DFT (PBEsol) run on Si at the Σ5 (210)[001] symmetric tilt grain boundary in fcc Ir, 1.21 solute atoms per nm² (remark: the same calculation in r2SCAN missed its lab check) finished: segregation energy at the most stable site, relative to the most stable site in bulk Ir (negative = bound) = -1.28 eV